At the rVV10 level, Co3Ru4Cu5 (P3m1) (remark: doubtful: it includes the strain energy of another functional's geometry) shows a ΔE_f of 0.17 eV atom⁻¹.

According to MACE-MPA-0 (machine-learned potential), CuAg7 (Fm-3m) ((100)-plane biaxial strain: -1%) has a volume per atom of 17.2 Å³ per atom.

According to PET-MAD-S 1.6 (machine-learned potential), Zn2CdPb4STe6 (Cm) has a ΔE_f of -0.47 eV atom⁻¹.

According to hybrid DFT (HSE06), TiVCu (Cmmm) (remark: without LO-TO splitting) has a highest-frequency Γ mode without LO–TO splitting of 341 cm-1.